Computed values

Task: estimate the transition-state theory on HSE06-D3(BJ)//r²SCAN+rVV10 with a ωB97M-V cluster correction result for the reaction GeH2C4H9* → GeH3* + CH2C(CH3)2(g) (β-hydride elimination; the group's β H atom goes to the Ge atom that bore the alkyl) at the two atoms of one dimer (Ge-GeH2C4H9 and Ge-H) on otherwise H-covered Si(001)-2×1, with its top layer of Ge (2.36 nm² cell) (remark: not checked against measurements).
Answer: log10 of the rate constant of crossing the barrier in s⁻¹ (400 °C) -12.5, log10 of the rate constant of crossing the barrier in s⁻¹ (600 °C) -6.5, log10 of the rate constant of crossing the barrier in s⁻¹ (800 °C) -2.7 and log10 of the rate constant of crossing the barrier in s⁻¹ (1000 °C) -0.2

Q: What does DD-PBE0 + transition-state theory with r²SCAN prefactors give for an interstitial N2 molecule in amorphous In-Ga-Zn oxide (In:Ga:Zn = 2:1:1) (mean over sites beside voids) (remark: a learned potential made the glass; not checked against measurements; a lower hop is often missed; one hop doesn't show how mobile it is)?
A: The log10 of the lowest-barrier hop's rate per second (charge 0, N2 moves to another place, at 100 °C) is -12.7, the log10 of the lowest-barrier hop's rate per second (charge 0, N2 moves to another place, at 250 °C) is -5.7 and the log10 of the lowest-barrier hop's rate per second (charge 0, N2 moves to another place, at 400 °C) is -1.8.

Task: estimate the DD-RSH-CAM result for iodine at the sulfur position in stibnite antimony sulfide (space group No. 62) (at the 4c position, 3 × Sb at ⟨d⟩ = 2.63 Å) (remark: this method missed its lab check).
Answer: transition level above valence band (+1/-1) 1.40 eV and transition level below conduction band (+1/-1) 0.41 eV

Task: estimate the DFT-HSE06 result for vanadium at the gallium position in beta-gallium(III) oxide (space group No. 12) (charge 0, spin 1, on the Ga site with 6 O at a mean 2.00 Å, about Cs symmetry, nucleus: Ga with 4 O at 1.83 to 1.86 Å, 3.43 Å from the atom with the most spin, mean of 2 alike) (remark: the isotropic part lacks core polarization).
Answer: isotropic ⁶⁹Ga hyperfine coupling a 6.14 MHz and axial ⁶⁹Ga hyperfine coupling b (A∥ = a + 2b) 0.61 MHz

Task: estimate the ωB97M-V//ωB97X-D3(BJ) result for gaseous Cu(dmae) (name: (2-dimethylaminoethoxo)copper) (remark: not checked against measurements).
Answer: adiabatic electron affinity 0.36 eV

Task: estimate the rev-vdW-DF2 result for the reaction N2O* → N2* + O* on Ru(0001) precovered with 1.3 cod per nm² (1.59 nm² cell, cod: 1,5-cyclooctadiene) (remark: this method missed its lab check on clean surfaces' barriers; the clean surface's value is doubtful; the clean surface's cell may differ in width).
Answer: energy of the transition state less that on the clean surface, both relative to the gas -0.11 eV

Task: estimate the r²SCAN with HSE06 band edges result for Li on Si's site in Si2ON2 (space group Cmc21) (remark: a charge may not be stable; the host's gap may be too narrow; the carriers probably lie mostly on the host's atoms).
Answer: transition level above valence band (+1/0) 1.51 eV

Task: estimate the DFT-r2SCAN result for the (101) surface of TiAl3 (titanium trialuminide) (space group No. 139) (stepped D0₂₂ slab (17.4 Å), surface mesh 5.06 × 7.40 Å with 73° between the cell edges, Al atom 0.75 Å below the uppermost atom) (remark: r2SCAN probably overstates the clean faces' magnetism).
Answer: Bader charge -0.30 e, shortest Al-Al distance 2.605 Å and atomic magnetic moment 0.00 μB

Task: estimate the DD-r²SCAN result for Au on Hf's site in HfZrO4 (space group Pc) (net spin 0 μB at charge -1 and 1 μB at charge -2) (remark: such values missed their lab check).
Answer: relaxation energy (charge -1, from the geometry of charge -2) 1.29 eV, Huang Rhys factor (charge -1, from the geometry of charge -2) 24, effective phonon energy (charge -1, along the -1/-2 configuration coordinate) 49 meV, relaxation energy (charge -2, from the geometry of charge -1) 1.38 eV, Huang Rhys factor (charge -2, from the geometry of charge -1) 28 and effective phonon energy (charge -2, along the -1/-2 configuration coordinate) 45 meV

Task: estimate the r²SCAN+rVV10//rev-vdW-DF2 result for ligand release Al(CH3CH(CH2)CH3)Cl* → AlCl* + CH3CH(CH2)CH3* on the Al-terminated D023 ZrAl3(110) slab (remark: this method puts whole depositions too far uphill).
Answer: reaction energy (each species adsorbed separately) 0.39 eV

Task: estimate the DFT-r2SCAN result for the oxygen vacancy complexed with the oxygen vacancy in alpha-quartz silicon dioxide (space group No. 154) (net magnetization 1 μB (q = +1), 0 μB (q = 0), metastable geometry for q = 0) (remark: one charge is never the lowest (negative U)).
Answer: mass-weighted displacement ΔQ between the charge states (+1/0) 2.33 amu^½ Å and largest displacement of an atom between the charge states (+1/0) 0.36 Å

Task: estimate the LAK on r²SCAN geometries result for an O atom (neighbours Zn at 1.85 Å (which has 4 O), Zn at 1.94 Å (5 O), In at 2.16 Å (4 O); 3.3 Å from the defect) at an O vacancy holding one H (charge -1; as H on metal; the missing O was bonded to 3 In; nearest metals In at 2.1 Å, In at 2.6 Å, In at 2.6 Å, Ga at 2.6 Å and Ga at 3.1 Å) in a-InGaZnO (In:Ga:Zn = 2:1:3) (remark: such values missed their lab check; a learned potential made the glass; the structure isn't a minimum in HSE06; it may ionize in a larger cell; metals trap two of the electrons, and in HSE06 such forms are almost never as stable as charge +1).
Answer: quadrupole coupling C_Q of ¹⁷O 3.79 MHz and field-gradient asymmetry η 0.78

Q: What does r²SCAN-D4/SMD//B3LYP-D4 give for the aqueous reaction in which the ClO⁻ anion oxidizes the germanium–silicon bond of the SiGe model cluster GeH3-SiH3 (one-step oxidation pathway at c_etchant = 1 M, model with 3 additional explicit H₂O) (remark: this method missed its lab check; only the oxidant's O transfer was searched, and its Cl transfer may be much faster; ωB97M-V's barriers for Ge and SiGe are far above those from measured etch rates)?
A: The Gibbs energy barrier at 25 °C (largest rise from the reactants or any minimum reached first) is 31.8 kJ/mol and the log10 of the Eyring rate per bond in s⁻¹ (25 °C, 1 mol/L of etchant) is 7.2.

Q: What does DFT-HSE06 give for In on Si's site near the interface of SiO2 on Si0.75Ge0.25(001) strained to Si (3.5 Å into the Si0.75Ge0.25 from interface 1) (remark: one site in one model; one charge is only metastable; this method missed its lab check)?
A: The transition level above valence band of Si0.75Ge0.25 (0/-1) is -0.05 eV.

Task: estimate the PBE0-D3(BJ)/SMD//B3LYP-D4 result for the aqueous cleavage of the Ge-O bond of Ge(OGeH3)2(OH)-OGeH3 (a cluster model of GeO2) by F⁻ (3 further explicit waters, etchant at 1 mol/L, associative path) (remark: this method missed its lab check).
Answer: Gibbs energy barrier at 25 °C (largest rise from the reactants or any minimum reached first) 77.4 kJ/mol and log10 of the Eyring rate per bond in s⁻¹ (25 °C, 1 mol/L of etchant) -0.8

Q: What does DFT-r2SCAN give for Ca on In's site in bixbyite In2O3 (space group Ia-3) (C2-symmetric In site, charge +1)?
A: The distance from Ca to O (the 4 nearest O) is 2.25 Å, the stretching force constant between Ca and O (the 4 nearest O) is 5.1 eV/Å², the distance from Ca to O (the 5th to 6th nearest O) is 2.28 Å and the stretching force constant between Ca and O (the 5th to 6th nearest O) is 3.9 eV/Å².

Q: What does LAK with a full core hole on r²SCAN geometries give for an O atom (neighbours Ga at 1.89 Å (which has 4 O), Zn at 1.92 Å (4 O), In at 2.08 Å (5 O)) in a-InGaZnO (In:Ga:Zn = 1:1:2) (quenched, defect-free, sample ID 5, 1 eV broadening applied, energy calibrant: measured ZnO peak) (remark: such values missed their lab check; a learned potential made the glass)?
A: The onset of the O K-edge absorption (where the cross-section reaches 0.25 Mb) is 531.88 eV, the centroid of the O K-edge absorption (over 528 to 548 eV) is 538.58 eV, the peak energy of the O K-edge absorption (1st of 2 peaks) is 534.6 eV and the peak energy of the O K-edge absorption (2nd of 2 peaks) is 537.2 eV.

Task: estimate the DFT-HSE06 result for palladium at an interstitial site in Cu2O (copper(I) oxide) (space group No. 224).
Answer: distance from the Pd atom to its nearest neighbour, O (charge +1) 2.34 Å, distance from the Pd atom to its nearest neighbour, O (charge 0) 2.32 Å and distance from the Pd atom to its nearest neighbour, Cu (charge -1) 2.43 Å

Q: What does optB88-vdW on rev-vdW-DF2 geometries give for an ordered monolayer of the alcohol C10H5F17O (R-OH → RO* + H*, R = 1H,1H,2H,2H-perfluorodecyl, H* on a surface anion) on bare rutile GeO2(110) (3.74 molecules per nm², 2 per cell) (remark: this kind of calculation missed its lab check; sensitive to the slab's thickness; such changes were mostly too negative; protons moved, so the layer isn't quite the equation's product)?
A: The change in work function on coating (the step in the vacuum level, with no band bending) is -0.78 eV.

Task: estimate the r²SCAN+rVV10 result for one HF molecule on free-standing monolayer h-BN with a triangular 16-atom hole (ten B and six N) whose 12 rim atoms are replaced by O (at the top of the barrier to passing through, sides of the relaxed defect inequivalent, one called upper).
Answer: harmonic wavenumber of the guest with the sheet held still (highest mode) 3737 cm-1, harmonic wavenumber of the guest with the sheet held still (2nd highest mode) 660 cm-1, harmonic wavenumber of the guest with the sheet held still (3rd highest mode) 644 cm-1 and harmonic wavenumber of the guest with the sheet held still (4th highest mode) 163 cm-1

Q: What does r²SCAN+rVV10//rev-vdW-DF2 give for adsorbed SiF3CH3 on Si/Ti-terminated Ti5Si3(0001) (remark: the same calculation in rev-vdW-DF2 missed its lab check on binding energies; run without spin, with rev-vdW-DF2's change with spin added; the program warned about an electronic state)?
A: The harmonic free energy of adsorption at 10 Pa (200 °C) is -0.24 eV, the harmonic free energy of adsorption at 10 Pa (300 °C) is 0.02 eV and the harmonic free energy of adsorption at 10 Pa (400 °C) is 0.27 eV.

Q: What does DFT (LDA) give for rock salt Al0.67Sc0.33N with Mg on 4.17% of the cation sites and Hf on 4.17% of the cation sites (stress-free, one quasi-random Al28Sc16Hf2Mg2N48 cell) (remark: not checked against measurements)?
A: The lattice constant a is 4.211 Å.

Task: estimate the r²SCAN+rVV10 result for yttrium and tungsten co-doped tetragonal-phase ZrO2 (P42/nmc), at 6.25% and 3.12% of cation sites, respectively (zero external stress, random alloy modelled by one Zr29Y2WO64 SQS).
Answer: volume per cation site 33.82 Å³

Q: What does DFT-HSE06 give for lithium at the aluminum position in ordered Ga0.875Al0.125As (space group No. 216) (alloy with ordered site occupancies) (remark: a further charge may be stable)?
A: The highest stable charge is 0.00 e and the lowest stable charge is -2 e.

Task: estimate the LAK on r²SCAN geometries result for a Ga atom (bonded to 4 O; 3.55 Å from the defect) at an O vacancy holding one H (charge -1; as H on metal; the missing O was bonded to 1 In and 2 Ga; nearest metals Ga at 1.8 Å, In at 2.4 Å, Ga at 2.8 Å, In at 3.4 Å and Ga at 3.5 Å) in amorphous In-Ga-Zn oxide (In:Ga:Zn = 3:2:1) (remark: such values missed their lab check; a learned potential made the glass; it may ionize in a larger cell; metals trap two of the electrons, and in HSE06 such forms are almost never as stable as charge +1).
Answer: quadrupole coupling C_Q of ⁷¹Ga 17.8 MHz

Q: What does ωB97M-V/SMD//B3LYP-D4 with no outer waters give for the aqueous equilibrium [Ru(OH)4(H2O)2] + C2H4O2 ⇌ [Ru(C2H3O2)(OH)3(H2O)2] + H2O (ligand, in any protonation state: acetate) (remark: not checked against measurements, and ωB97M-V/SMD's mean absolute error on binding constants is 9.3 log units)?
A: The log10 of the equilibrium constant at 25 °C is 4.5 and the standard Gibbs energy of reaction at 25 °C is -25.5 kJ/mol.

Task: estimate the r²SCAN-D4//ωB97X-D3(BJ) result for the reactant complex of the gas-phase reaction Ru(cyclo[CHCHCHCHN])(EtCp) + Si(OH)3(Si(OH)3) → Ru(Si(OH)3)(EtCp) + Si(OH)3(cyclo[NCHCHCHCH]) (singlet; second reactant: a molecular model of an oxygen vacancy, which is an Si-Si bond; surface modeled: silica) (remark: not checked against measurements).
Answer: enthalpy at 298 K relative to the separated reactants -58.5 kJ/mol

Task: estimate the r²SCAN+rVV10 result for polar orthorhombic (Pca21) ZrO2 with V on 6.25% of the cation sites and N on 3.12% of the anion sites (unstressed, a single quasi-random Zr30V2O62N2 supercell, uniform P reversal in which polar and spacer layers trade places) (remark: this method missed its lab check; real films switch at far lower fields).
Answer: intrinsic coercive field from the path's steepest slope (forward) 8.0 MV/cm and intrinsic coercive field from the path's steepest slope (backward) 3.8 MV/cm

Task: estimate the r²SCAN+rVV10 result for sphalerite-structure BeO:Zn (4.17 at.% of cations) (zero external stress, random alloy modelled by one Be46Zn2O48 SQS) (remark: not checked against measurements).
Answer: energy relative to the wurtzite phase 12.7 meV per formula unit

Task: estimate the HSE06 (partly with r²SCAN force constants) + T-matrix and Boltzmann transport result for niobium at the silicon position in 4H-silicon carbide (space group No. 186) (4H polytype, quasi-cubic Si site, q = 0, spin moment 1 μB, defect density 1e20 cm⁻³) (remark: the same calculation in r2SCAN missed its lab check; leaves out scattering by the defect's spin or reorientation; rough, as its electronic state depends on the k-points; the force constants are rough).
Answer: mean phonon-defect scattering rate from the force-constant change alone (2 THz) 1.7 ns⁻¹, mean phonon-defect scattering rate from the force-constant change alone (3 THz) 45 ns⁻¹, mean phonon-defect scattering rate from the force-constant change alone (4 THz) 140 ns⁻¹, mean phonon-defect scattering rate from the force-constant change alone (6 THz) 140 ns⁻¹, mean phonon-defect scattering rate from the force-constant change alone (8 THz) 110 ns⁻¹ and mean phonon-defect scattering rate from the force-constant change alone (12 THz) 66 ns⁻¹

Q: What does DFT-HSE06 give for nitrogen at the oxygen position complexed with nitrogen at the oxygen position in monoclinic zirconium dioxide (space group No. 14) (charge +2, spin 1, on the O site with 3 Zr at a mean 2.09 Å and the O site with 3 Zr at a mean 2.09 Å, about C1 symmetry, nucleus: O with 3 Zr at 2.04 to 2.14 Å, 3.29 Å from the atom with the most spin) (remark: the ground state is unsure)?
A: The net p spin on the atom (in its PAW sphere) is 0.017 electrons.

Q: What does binary-encounter-Bethe (BEB) theory on G0W0 levels//ωB97X-D3(BJ) give for gaseous WO(NMe2) (name: (dimethylamido)oxotungsten) (remark: not checked against measurements)?
A: The electron-impact ionization rate coefficient (Maxwellian electrons, kT = 2 eV) is 8.4e-16 m³/s, the electron-impact ionization rate coefficient (Maxwellian electrons, kT = 3 eV) is 5.1e-15 m³/s, the electron-impact ionization rate coefficient (Maxwellian electrons, kT = 5 eV) is 2.7e-14 m³/s and the electron-impact ionization rate coefficient (Maxwellian electrons, kT = 10 eV) is 1.2e-13 m³/s.